Computed values

LiNbO3-type zinc metagermanate
functional: r²SCAN
D_calc: 6.52 g/cm^3
cohesive energy Ec: 4.47 eV per atom

Ca1 Ge1 Se2 in #6
functional: r²SCAN+rVV10
D_calc: 4.49 g/cm^3
formation energy with respect to competing phases: 37 meV per atom
cohesive energy Ec: 4.17 eV per atom

In3 Te4 in #166
functional: rev-vdW-DF2
D_calc: 6.53 g/cm^3
formation energy with respect to competing phases: -2 meV per atom
DOS(EF): 0.22 per eV per atom

Al12 Os3 Ru1 in #25
functional: HSE06
D_calc: 6.77 g/cm^3
formation energy with respect to competing phases: 25 meV per atom

NaAlSi3As2 in R3m
functional: r²SCAN
D_calc: 3.07 g/cm^3
formation energy with respect to competing phases: 53 meV per atom
cohesive energy Ec: 3.78 eV per atom

Cd4 S1 Se3 in #186
functional: r²SCAN
D_calc: 5.33 g/cm^3
formation energy with respect to competing phases: 3 meV per atom
cohesive energy Ec: 2.63 eV per atom

TaW5O18(NO2) in Cm
functional: r²SCAN+U
D_calc: 6.52 g/cm^3
formation energy with respect to competing phases: 24 meV per atom

sulvanite-type copper tantalum telluride
functional: r²SCAN+rVV10
D_calc: 7.13 g/cm^3
formation energy with respect to competing phases: -70 meV per atom
cohesive energy Ec: 4.14 eV per atom

N4 Ti4 Zr1 in #87
functional: r²SCAN
D_calc: 5.65 g/cm^3
formation energy with respect to competing phases: 46 meV per atom
cohesive energy Ec: 6.61 eV per atom
DOS(EF): 0.48 per eV per atom

Ni2 O4 Pd1 in #65
functional: r²SCAN+U
D_calc: 6.40 g/cm^3
formation energy with respect to competing phases: 13 meV per atom

As5 Sc7 Te2 in #166
functional: PBEsol
D_calc: 5.33 g/cm^3
formation energy with respect to competing phases: 0 meV per atom
DOS(EF): 0.24 per eV per atom

tricobalt phosphide in #63
functional: r²SCAN
D_calc: 7.68 g/cm^3
formation energy with respect to competing phases: 108 meV per atom
cohesive energy Ec: 4.63 eV per atom
DOS(EF): 0.44 per eV per atom

Al2 Au1 Rb1 Te4 in #142
functional: r²SCAN
D_calc: 4.93 g/cm^3
formation energy with respect to competing phases: 97 meV per atom
cohesive energy Ec: 3.15 eV per atom

Ag3 Sr6 Te14 Tl1 in #193
functional: r²SCAN+rVV10
D_calc: 6.13 g/cm^3
formation energy with respect to competing phases: 16 meV per atom
cohesive energy Ec: 3.49 eV per atom

Pt3Te8 in R-3
functional: r²SCAN+rVV10
D_calc: 9.66 g/cm^3
formation energy with respect to competing phases: 84 meV per atom
cohesive energy Ec: 3.76 eV per atom
DOS(EF): 0.51 per eV per atom

Cs4SnO4 in P-421c
functional: r²SCAN
D_calc: 4.97 g/cm^3
formation energy with respect to competing phases: 48 meV per atom
cohesive energy Ec: 3.50 eV per atom